{"formula": "cubic aluminum monophosphide", "case": "Li(Al), under the most favourable growth conditions for the dopant, Δμ_Li = -1.19 eV and Δμ_Al = -1.38 eV relative to the elemental phases", "xc": "r²SCAN with HSE06 band edges + a polaron self-interaction correction", "remark": "not checked against measurements", "defect formation energy at the valence band maximum (q = -1) [eV]": 3.40, "energy of defect formation with the Fermi level at the gap centre [eV]": 2.26}